Calculations on the (010) surface of Pd3As2 (Ibam) (5.1 Å film) with DFT (r2SCAN) yield a density of states within about 0.2 eV of the Fermi level of 0.522 states/eV per atom.

Calculations on the (0001) surface of TaCs2Br6 (P-3m1, #164) (slab thickness = 18.8 Å) with DFT (r2SCAN) yield a density of states within about 0.2 eV of the Fermi level of 1.163 states/eV per atom.

With hybrid DFT (HSE06), we obtain for a (100) film of AuCu2Zn (about 8 Å thick, with Hg for the outermost Au) (remark: doubtful) a density of states within about 0.2 eV of the Fermi level of 0.210 states/eV per atom.

Calculations on the (100) surface of Au2RhSc (I-4m2, #119) (slab thickness = 6.1 Å) with DFT (r2SCAN) yield a density of states within about 0.2 eV of the Fermi level of 0.526 states/eV per atom.

With mBEEF, we obtain for Zn2CuTa (P4mm, #99) a density of states within about 0.2 eV of the Fermi level of 0.391 states/eV per atom and a mean Fermi velocity of 6.697 10⁵ m/s.

Calculations on the (110) surface of LaYAgAl (P4mm) (10.1 Å film) with r2SCAN+SOC yield a density of states within about 0.2 eV of the Fermi level of 0.831 states/eV per atom.

With hybrid DFT (HSE06), we obtain for the (100) surface of Ca2Pt2In (C2/c) (19.3 Å film) a density of states within about 0.2 eV of the Fermi level of 0.345 states/eV per atom.

With DFT (PBEsol), we obtain for a (100)-oriented film of AuPdLaGe2 (~9 Å thick, indexed on the ordered crystal's axes, outermost Au replaced by Cd) (remark: doubtful) a density of states within about 0.2 eV of the Fermi level of 0.518 states/eV per atom.

With DFT (r2SCAN), we obtain for the (001) surface of Mo8TaTi3 (Immm, #71) (slab thickness = 9.5 Å) a density of states within about 0.2 eV of the Fermi level of 0.954 states/eV per atom.

Calculations on the (110) surface of PtAl3 (Pnma) (7.6 Å film) with DFT (r2SCAN) yield a density of states within about 0.2 eV of the Fermi level of 0.353 states/eV per atom.

Calculations on the (101) surface of BiSr2F2 (I4/mmm, #139) (slab thickness = 3.9 Å) with SOGGA yield a density of states within about 0.2 eV of the Fermi level of 0.406 states/eV per atom.

With hybrid DFT (HSE06), we obtain for the (110) surface of Zn5Pd4Hf (P4/mmm, #123) (slab thickness = 8.7 Å) a density of states within about 0.2 eV of the Fermi level of 0.411 states/eV per atom.

Calculations on CuSc3 (Immm, #71) with DFT (PBEsol) yield a density of states within about 0.2 eV of the Fermi level of 1.212 states/eV per atom and a mean Fermi velocity of 2.057 10⁵ m/s.

Calculations on a (001)-oriented film of RhNb (≈11 Å thick, Nb → Zr substitution at the outermost Nb sites) with DFT (r2SCAN) yield a density of states within about 0.2 eV of the Fermi level of 0.819 states/eV per atom.

With DFT (PBEsol), we obtain for a (001) film of Pd2Te (about 12 Å thick, with Ni for the outermost Pd) a density of states within about 0.2 eV of the Fermi level of 0.702 states/eV per atom.

With r2SCAN+rVV10, we obtain for the (110) surface of Al5Ni (P4/mmm, #123) (slab thickness = 3.9 Å) (remark: doubtful) a density of states within about 0.2 eV of the Fermi level of 0.403 states/eV per atom.

Calculations on the (110) surface of Rh7V3 (C2/m, #12) (slab thickness = 14.5 Å) with r2SCAN+rVV10 yield a density of states within about 0.2 eV of the Fermi level of 0.882 states/eV per atom.

With DFT (r2SCAN), we obtain for the (0001) surface of MoV4 (R-3m, #166) (slab thickness = 4.3 Å) a density of states within about 0.2 eV of the Fermi level of 1.119 states/eV per atom.

With DFT (PBEsol), we obtain for CeSi (Pnma, #62) a density of states within about 0.2 eV of the Fermi level of 3.180 states/eV per atom, a spin polarisation near the Fermi level of 45.41 % and a largest spin moment on one atom of 0.429 μB.

Calculations on the (10-10) surface of GaNiV (P6_3/mmc, #194) (slab thickness = 10.7 Å) with DFT-LDA yield a density of states within about 0.2 eV of the Fermi level of 0.974 states/eV per atom.

With DFT (r2SCAN), we obtain for the (100) surface of Ga3NiBa (I4mm, #107) (slab thickness = 4.4 Å) a density of states within about 0.2 eV of the Fermi level of 0.836 states/eV per atom.

Calculations on Al4GaN2As3 (R3m, #160) with hybrid DFT (HSE06) yield a density of states within about 0.2 eV of the Fermi level of 0.039 states/eV per atom.

With optB86b-vdW, we obtain for ZnCaBa (I4mm, #107) a density of states within about 0.2 eV of the Fermi level of 1.015 states/eV per atom and a mean Fermi velocity of 3.528 10⁵ m/s.

With DFT-LDA, we obtain for the (11-20) surface of Al2Sc (P6/mmm, #191) (slab thickness = 8.9 Å) a density of states within about 0.2 eV of the Fermi level of 0.597 states/eV per atom.

With DFT (PBEsol), we obtain for the (11-20) surface of Ti2CAs (R-3m, #166) (slab thickness = 6.3 Å) a density of states within about 0.2 eV of the Fermi level of 0.512 states/eV per atom.

Calculations on the (10-10) surface of MgLaCu2 (P63/mmc) (11.9 Å film) with DFT (PBEsol) yield a density of states within about 0.2 eV of the Fermi level of 0.878 states/eV per atom.

Calculations on the (110) surface of V4W3Cr (P4/mmm) (10.7 Å film) with DFT (r2SCAN) yield a density of states within about 0.2 eV of the Fermi level of 0.904 states/eV per atom.

With PBEsol+D3(BJ), we obtain for the (010) surface of Ge3Se4 (C2/m) (3.7 Å film) (remark: doubtful) a density of states within about 0.2 eV of the Fermi level of 0.329 states/eV per atom.

Calculations on Ni3PtFe3Mn (P4mm, #99) with DFT (r2SCAN) yield a density of states within about 0.2 eV of the Fermi level of 0.676 states/eV per atom, a spin polarisation near the Fermi level of -58.95 % and a largest spin moment on one atom of 3.700 μB.

Calculations on the (10-10) surface of La2PtAs2 (P63/mmc) (15.0 Å film) with r2SCAN+D3(BJ)-ATM+SOC yield a density of states within about 0.2 eV of the Fermi level of 0.215 states/eV per atom.

With DFT (r2SCAN), we obtain for the (11-20) surface of HgAsP (P3m1) (10.5 Å film) a density of states within about 0.2 eV of the Fermi level of 0.134 states/eV per atom.

With DFT (PBEsol), we obtain for the (10-11) surface of Ni6MgGe6 (P6/mmm, #191) (slab thickness = 3.8 Å) a density of states within about 0.2 eV of the Fermi level of 0.607 states/eV per atom.